Q: What does HISS give for missing O atom with N added, near the boundary of amorphous SiO2 on amorphous InGaZnO4 (z = 6.4 Å into amorphous InGaZnO4, with z = 0 at interface 1) (remark: one site in one model; includes a wider rearrangement of the stack; not checked against measurements)?
A: The detachment energy of nitrogen as a free atom, with the charge state staying at +1 is 3.78 eV.